Si dangling bond (backed by one Ge, one O and one Si) near the interface of HfO2/SiO2 on Si0.5Ge0.5(001) strained to Si, 0.7 Å into the Si0.5Ge0.5 from interface 1, the upper (001) face of Si0.5Ge0.5 against SiO2, total charge 0, reaction: Si• + HF → Si-F + H by RPBE (remark: one path at one site in one model; the released atom ends up bonded, not free; not checked against measurements) → forward barrier 0.87 eV
O vacancy in the vicinity of the a-InGaZnO4/a-SiO2 interface, 5.9 Å into the amorphous SiO2 from interface 2, total charge 0, reaction: Si-Si + HF → Si-F + H-Si by HISS (remark: one path at one site in one model; the reactants have a lower arrangement; not checked against measurements) → forward barrier 1.74 eV, reaction energy (final less initial state) -0.50 eV